Computed values

## Si(110) with all other surface sites terminated by H, reaction SiH2CH3* + H* → SiH2* + CH4(g) (elimination from an adsorbed fragment; the group's CH3 leaves with the other site's H) at two bonded surface atoms (Ge-SiH2CH3 and Ge-H), simulation cell of area 1.25 nm²
transition-state theory on rev-vdW-DF2//r2SCAN+rVV10 results
remark: not checked against measurements
log10 of the rate constant of crossing the barrier in s⁻¹ (from the start of the path, 400 °C): -3.8
log10 of the rate constant of crossing the barrier in s⁻¹ (from the start of the path, 600 °C): 0.2
log10 of the rate constant of crossing the barrier in s⁻¹ (from the start of the path, 800 °C): 2.7
log10 of the rate constant of crossing the barrier in s⁻¹ (from the start of the path, 1000 °C): 4.4

## BHN(C(CH$_3$)(NCH$_3$))(CH$_3$)(ads) on Co(0001)
r2SCAN+rVV10//rev-vdW-DF2 results
remark: the same calculation in rev-vdW-DF2 missed its lab check
formation energy (against BH3(g), NH3(g), CH4(g) and H2(g)): 2.04 eV

## the gas-phase dissociative electron attachment e⁻ + SbCl2(OMe) → SbCl(OMe)⁻ + Cl
ωB97M-V//ωB97X-D3(BJ) results
remark: not checked against measurements
thermochemical threshold energy at 0 K: 2.02 eV

## CH3C(CH3)CH3 adsorbed on Ru(10-15)
rev-vdW-DF2 results
shortest bond from adsorbate C to surface Ru: 2.13 Å
shortest bond from adsorbate H to surface Ru: 1.88 Å
longest C-C bond length within the adsorbate: 1.51 Å
C-H bond length within the adsorbate: 1.19 Å